DFT results

Compound; Symmetry; Method; Hole mass (in the ab plane) [m_e]; Hole mass (along c) [m_e]
Br6CaLaTl; P-31c, #163; r²SCAN+rVV10; 0.80; 0.84
CaZnPI; R-3m; r²SCAN+rVV10; 0.51; 19